Computed values

According to rev-vdW-DF2, Ti adatom on a free-standing 1H-NbS2 monolayer containing a single top-layer S vacancy (where it lands from above, in a periodic sheet of 47 atoms) has an E_vac − EF on the atom's side of 5.56 eV.
According to rev-vdW-DF2, IrAl(110) slab with Al/Ir termination and a CO adsorbate layer (1.02 nm² cell) (remark: a forced packing, past saturation) has a Φ(θ = 12.7 nm⁻²) of 5.25 eV, a q_Bader per adsorbate (average, 12.7 nm⁻²) of -0.26 e, a Φ(θ = 13.7 nm⁻²) of 5.30 eV, a q_Bader per adsorbate (average, 13.7 nm⁻²) of -0.26 e, a Φ(θ = 15.6 nm⁻²) of 5.32 eV and a q_Bader per adsorbate (average, 15.6 nm⁻²) of -0.27 e.
At the RPBE on rescaled r2SCAN geometries level, an unsupported (110) film with a thickness of 0.4 nm, made of rhodium (Rh) [#225] (3 atomic layers) (remark: this method missed its lab check on elements' work functions) shows a work function of 4.19 eV.
At the rev-vdW-DF2 level, P adlayer on the mixed Co/Si-terminated CoSi2(110) surface (1.21 nm² cell) (remark: lies above a mixture of thinner and denser layers in rev-vdW-DF2) shows a Φ(θ = 7.4 nm⁻²) of 5.33 eV and a q_Bader per adsorbate (average, 7.4 nm⁻²) of -0.45 e.
At the rev-vdW-DF2 level, an adlayer of atomic H on Si-terminated TiSi(210) (axes b < c < a) (0.97 nm² cell) shows a Φ(θ = 1.0 nm⁻²) of 4.51 eV, a q_Bader per adsorbate (average, 1.0 nm⁻²) of -0.61 e, a Φ(θ = 4.1 nm⁻²) of 4.35 eV, a q_Bader per adsorbate (average, 4.1 nm⁻²) of -0.59 e, a Φ(θ = 6.2 nm⁻²) of 4.50 eV and a q_Bader per adsorbate (average, 6.2 nm⁻²) of -0.58 e.
At the r2SCAN+rVV10 level, single Mg atom on free-standing ML 1T-TiS2 with a top-bottom S vacancy pair at the shortest possible separation (where it lands, in a periodic sheet of 46 atoms) shows an E_vac − EF on the atom's side of 4.55 eV.
At the r2SCAN+rVV10 level, TiN (100) surface, bare before adsorption, with 5.6 × 10¹⁴ F atoms/cm² adsorbed (0.71 nm² cell) shows a work function of 5.77 eV and a work function change upon surface modification of 2.97 eV.
At the rev-vdW-DF2 level, an adlayer of cod on Pt(111) (1.29 nm² cell, cod: 1,5-cyclooctadiene) shows a Φ(θ = 3.1 nm⁻²) of 4.49 eV and a q_Bader per adsorbate (average, 3.1 nm⁻²) of 0.01 e.
At the r2SCAN+rVV10 level, pseudomorphic Ir/Ag(111) (2 monolayers) shows a work function of 5.59 eV, a minimum interatomic distance between the first monolayer and substrate Ag of 2.85 angstrom, a Bader charge q per atom, first atomic layer of -0.02 e, an abs(μ_spin) per atom (Hirshfeld, top layer) of 0.00 μ_B and a top-layer d-band center, εd − EF of -2.12 eV.
According to r2SCAN+rVV10, pseudomorphic V/Al(111) (1 monolayer) has a work function of 4.16 eV, a minimum interatomic distance between the first monolayer and substrate Al of 2.69 angstrom, an abs(μ_spin) per atom (Hirshfeld, top layer) of 2.33 μ_B and a top-layer d-band center, εd − EF of 0.56 eV.
According to RPBE on rescaled r2SCAN geometries, a free-standing wire, 0.6 nm across and running along [110], of titanium aluminide (TiAl) [#123] (indices of the four-atom cell, 5 atoms per repeat, as Al3Ti2) (remark: this method missed its lab check on elements' work functions) has a work function of 4.10 eV.
At the PBEsol on rescaled r2SCAN geometries level, a free-standing 1.15 nm diameter [10-10] nanowire of Ru [P63/mmc] (36 atoms per repeat) (remark: this method missed its lab check on elements' work functions) shows a work function of 4.56 eV.
According to rev-vdW-DF2, an amidinate adlayer of MeC(NMe)2 on Al3Sc(111) terminated by both Al and Sc (2.03 nm² cell, Me-amd: N,N'-dimethylacetamidinate) has a Φ(θ = 2.0 nm⁻²) of 3.23 eV, a q_Bader per adsorbate (average, 2.0 nm⁻²) of -1.92 e, a Φ(θ = 2.5 nm⁻²) of 2.73 eV, a q_Bader per adsorbate (average, 2.5 nm⁻²) of -1.49 e, a Φ(θ = 3.0 nm⁻²) of 2.54 eV and a q_Bader per adsorbate (average, 3.0 nm⁻²) of -1.38 e.
According to rev-vdW-DF2, CoSi(100) slab with Co/Si termination and a NH2 adsorbate layer (1.17 nm² cell) (remark: the surface itself rearranges) has a Φ(θ = 11.9 nm⁻²) of 2.79 eV, a q_Bader per adsorbate (average, 11.9 nm⁻²) of -0.66 e, a Φ(θ = 15.4 nm⁻²) of 2.45 eV and a q_Bader per adsorbate (average, 15.4 nm⁻²) of -0.67 e.
At the r2SCAN level, a free-standing 0.23 nm thick (110) film of Nb [Im-3m] (1 atomic layer) (remark: this method missed its lab check on elements' work functions) shows a work function of 4.65 eV.
According to rev-vdW-DF2//r2SCAN+rVV10, initially unpassivated silver (111) surface with iodine adsorbed to an areal density of 1.2 atoms/nm² (0.86 nm² cell) (remark: r2SCAN+rVV10 missed its lab check on level shifts) has a work function of 4.87 eV and a work function change upon surface modification of 0.13 eV.
According to r2SCAN+rVV10, pseudomorphic Pd/Mg(0001) (1 monolayer) has a work function of 4.42 eV, a minimum interatomic distance between the first monolayer and substrate Mg of 2.58 angstrom, an abs(μ_spin) per atom (Hirshfeld, top layer) of 0.00 μ_B and a top-layer d-band center, εd − EF of -1.96 eV.
At the r2SCAN level, an unsupported (100) film with a thickness of 1.16 nm, made of iridium (Ir) [#225] (6 atomic layers, with 6.7 O atoms/nm² adsorbed in an ordered layer on the top face) (remark: this method missed its lab check on elements' work functions) shows a WF (avg. of top and bottom faces) of 5.99 eV.
According to PBEsol on rescaled r2SCAN geometries, an unsupported (110) film with a thickness of 1.9 nm, made of ruthenium aluminide (RuAl) [#221] (9 atomic layers) (remark: this method missed its lab check on elements' work functions) has a work function of 4.82 eV.
According to r2SCAN+rVV10, pseudomorphic Cu/Mo(100) (2 monolayers) (remark: the slab's magnetism may be an artefact) has a work function of 3.78 eV, a minimum interatomic distance between the first monolayer and substrate Mo of 2.67 angstrom, a Bader charge q per atom, first atomic layer of -0.24 e, an abs(μ_spin) per atom (Hirshfeld, top layer) of 0.00 μ_B and a top-layer d-band center, εd − EF of -2.41 eV.
At the r2SCAN+rVV10 level, pseudomorphic Ti/Nb(110) (3 monolayers) shows a work function of 4.06 eV, a minimum interatomic distance between the first monolayer and substrate Nb of 2.82 angstrom, an abs(μ_spin) per atom (Hirshfeld, top layer) of 1.44 μ_B and a top-layer d-band center, εd − EF of 1.31 eV.
According to RPBE on rescaled PBEsol geometries, an unsupported (110) film with a thickness of 0.8 nm, made of cobalt aluminide (CoAl) [#221] (4 atomic layers) (remark: this method missed its lab check on elements' work functions) has a work function of 4.72 eV.
According to r2SCAN+rVV10, a pseudomorphic Fe film on the bare TaC(100) surface (1 monolayer) has a work function of 3.67 eV, a minimum interatomic distance between the first monolayer and substrate C of 1.88 angstrom, a Bader charge q per atom, first atomic layer of 0.17 e, an abs(μ_spin) per atom (Hirshfeld, top layer) of 3.31 μ_B and a top-layer d-band center, εd − EF of -1.52 eV.
At the r2SCAN+rVV10 level, pseudomorphic Mg on bare TaC(100) (1 monolayer) shows a work function of 3.38 eV, a minimum interatomic distance between the first monolayer and substrate C of 2.21 angstrom and an abs(μ_spin) per atom (Hirshfeld, top layer) of 0.00 μ_B.
According to rev-vdW-DF2, the NH2 adlayer on the Si-terminated HfSi(210) surface (b < c < a) (1.07 nm² cell) (remark: the surface itself rearranges; at best metastable in rev-vdW-DF2) has a Φ(θ = 13.1 nm⁻²) of 2.79 eV and a q_Bader per adsorbate (average, 13.1 nm⁻²) of -0.67 e.
At the r2SCAN+rVV10 level, pseudomorphic Nb/Au(110) (2 monolayers) shows a work function of 3.72 eV, a minimum interatomic distance between the first monolayer and substrate Au of 2.89 angstrom, a Bader charge q per atom, first atomic layer of 0.64 e, an abs(μ_spin) per atom (Hirshfeld, top layer) of 0.40 μ_B and a top-layer d-band center, εd − EF of 0.66 eV.
At the r2SCAN level, a free-standing 1.07 nm thick (001) film of TiSi2 [Fddd] (with a the shortest axis and c the longest, 5 atomic layers, with 5.1 H atoms/nm² adsorbed in an ordered layer on the top face) (remark: this method missed its lab check on elements' work functions) shows a WF (avg. of top and bottom faces) of 3.81 eV.
At the r2SCAN level, a free-standing 0.63 nm thick (100) film of Mo [Im-3m] (4 atomic layers, with 10.1 Cl atoms/nm² adsorbed in an ordered layer on the top face) (remark: this method missed its lab check on elements' work functions) shows a WF (avg. of top and bottom faces) of 4.33 eV.
According to rev-vdW-DF2, an adlayer of atomic C on Si-terminated TaSi2(10-12) (1.53 nm² cell) (remark: the surface itself rearranges) has a Φ(θ = 0.7 nm⁻²) of 4.94 eV, a q_Bader per adsorbate (average, 0.7 nm⁻²) of -1.65 e, a Φ(θ = 2.0 nm⁻²) of 4.91 eV, a q_Bader per adsorbate (average, 2.0 nm⁻²) of -1.90 e, a Φ(θ = 3.9 nm⁻²) of 4.97 eV and a q_Bader per adsorbate (average, 3.9 nm⁻²) of -2.02 e.
According to rev-vdW-DF2, an adlayer of NO on the Si-terminated (110) surface of Mo3Si (1.35 nm² cell) (remark: the surface itself rearranges) has a Φ(θ = 11.8 nm⁻²) of 5.88 eV, a q_Bader per adsorbate (average, 11.8 nm⁻²) of -0.92 e, a Φ(θ = 13.3 nm⁻²) of 6.09 eV, a q_Bader per adsorbate (average, 13.3 nm⁻²) of -0.93 e, a Φ(θ = 14.0 nm⁻²) of 6.20 eV and a q_Bader per adsorbate (average, 14.0 nm⁻²) of -0.94 e.
At the RPBE on rescaled r2SCAN geometries level, an unsupported (111) film with a thickness of 3.06 nm, made of nickel monoaluminide (NiAl) [#221] (37 atomic layers, both faces Al-terminated) (remark: this method missed its lab check on elements' work functions) shows a work function of 4.25 eV.
According to RPBE on rescaled r2SCAN geometries, an unsupported (110) film with a thickness of 0.76 nm, made of copper (Cu) [#225] (6 atomic layers, with 5.5 O atoms/nm² adsorbed in an ordered layer on the top face) (remark: this method missed its lab check on elements' work functions) has a WF (avg. of top and bottom faces) of 4.82 eV.